First-principles data

With HSE06 hybrid DFT, we obtain for Na2SiO3 (Cc) a theoretical min. direct gap of 5.84 eV.

With r²SCAN+rVV10, we obtain for In2HfO3 (No. 62) a theoretical min. direct gap of 1.56 eV.

With HSE06 hybrid DFT, we obtain for Sc2Ti2O7 (No. 12) a theoretical min. direct gap of 5.67 eV, a density ρ of 3.45 g cm⁻³ and a decomposition energy ΔEd (compound minus competing phases) of 0 meV/atom.

With r2SCAN meta-GGA, we obtain for Mg2CdZn2S5 (I-4m2) a theoretical min. direct gap of 2.82 eV.

With HSE06 hybrid DFT, we obtain for wurtz-stannite Cu2HgSiS4 a theoretical min. direct gap of 1.69 eV, a theoretical Eg (with SOC) of 1.69 eV, a density ρ of 5.14 g cm⁻³ and a decomposition energy ΔEd (compound minus competing phases) of -30 meV/atom. In the lab, it shows a density of 5.2271 g/cm³ (orthorhombic, X-ray density).

Calculations on TiGe2O6 (No. 136) with HSE06 hybrid DFT yield a theoretical min. direct gap of 3.31 eV, a theoretical Eg (with SOC) of 3.31 eV, a density ρ of 5.54 g cm⁻³ and a decomposition energy ΔEd (compound minus competing phases) of 39 meV/atom.

Calculations on NASICON-type AgTi2(PO4)3 with HSE06 hybrid DFT yield a theoretical min. direct gap of 3.92 eV, a density ρ of 3.50 g cm⁻³ and a decomposition energy ΔEd (compound minus competing phases) of -34 meV/atom.

With HSE06 hybrid DFT, we obtain for CuAlSiTe4 (No. 7) a theoretical min. direct gap of 1.35 eV.

Calculations on Cs2GeSb2 (No. 15) with HSE06 hybrid DFT yield a theoretical min. direct gap of 1.27 eV and a theoretical Eg (with SOC) of 1.09 eV.

With HSE06 hybrid DFT, we obtain for Al6C3N2 (No. 166) a theoretical min. direct gap of 1.23 eV.

Calculations on Co2ScAl3O8 (No. 166) with r²SCAN+U yield a theoretical min. direct gap of 3.87 eV.

With HSE06 hybrid DFT, we obtain for Ba10V6O25 (P-6) a theoretical min. direct gap of 3.68 eV and a theoretical Eg (with SOC) of 3.66 eV.